Computed values

monoclinic AlIn3N4 (Pm), neutral Al monovacancy (V_Al) (site 1 of 2), 32-site supercell by HSE06 hybrid DFT -> computed widest gap near the Fermi level 1.029 eV, computed gap between filled and empty levels 1.029 eV, net spin moment of the cell 3 μB, largest spin moment on one atom 0.746 μB
rhombohedral SnPb2Br6 (R-3m) by HSE06 hybrid DFT -> computed widest gap near the Fermi level 2.779 eV, computed gap between filled and empty levels 2.779 eV
hexagonal lanthanum(III) oxide by RS-DDH -> computed widest gap near the Fermi level 5.762 eV, computed gap between filled and empty levels 5.762 eV; vs measured: band gap = 6.0 eV (indirect, approximate)
orthorhombic Mg2BaS3 (Immm), neutral Ba monovacancy (V_Ba), 30-site supercell by r2SCAN meta-GGA -> computed widest gap near the Fermi level 2.881 eV, computed gap between filled and empty levels 0.000 eV
chalcopyrite cadmium tin diphosphide by HSE06 hybrid DFT -> computed widest gap near the Fermi level 1.165 eV, computed gap between filled and empty levels 1.165 eV; vs measured: band gap = 1.14 eV
Ba3SrO4 (Cmmm), S substituting for O (next to 4 Ba and 2 Sr), 25% S by DSH -> computed widest gap near the Fermi level 4.526 eV, computed gap between filled and empty levels 4.526 eV
rhombohedral In8P7Sb (R3m) by r2SCANh -> computed widest gap near the Fermi level 0.231 eV, computed gap between filled and empty levels 0.231 eV
monoclinic GeSH2 (Cm), Si on the Ge site (Si_Ge), site fraction 1/9 by r2SCAN+rVV10 -> computed widest gap near the Fermi level 2.289 eV, computed gap between filled and empty levels 2.289 eV